WRuNbTe6 in P2_1 | r2SCAN+rVV10 | E_f: -0.32 eV atom⁻¹
Al3C in P2_1/m | r2SCAN | net magnetization: 0.00 μ_B/atom